Task: estimate the r2SCAN result for AsAt$_{2}$IRa$_{3}$ [Pmmm, no. 47].
Answer: formation energy -1.7 eV atom⁻¹